DFT results

[PET-OMAD-S+D3(BJ) (machine-learned potential)] Hf3S4Se2 (space group P31m), point defect S_{Se}^0, 27-site supercell, all Δμ = 0 relative to the elemental phases: E_form = -0.62 eV